DFT results

According to rev-vdW-DF2, Ti(C₆H₆) adsorbed on C54-TiSi₂(111) with Si termination has a minimum adsorbate–surface Ti–Si distance of 2.60 Å, a shortest Ti_ads–Ti_surf distance of 2.78 Å, a maximum Ti–C bond distance in the adsorbate of 2.41 Å and a longest C-C bond length in the adsorbate of 1.42 Å.
At the rev-vdW-DF2 level, Ti(N(CH3)2)4 adsorbed on Si-terminated TiSi(210) (axes b < c < a) (remark: some starts fell apart, so it may be short-lived) shows a minimum adsorbate–surface Ti–Si distance of 2.62 Å, a minimum adsorbate–surface N–Ti distance of 2.13 Å, a maximum Ti–N bond distance in the adsorbate of 2.33 Å and a maximum C–N bond distance in the adsorbate of 1.48 Å.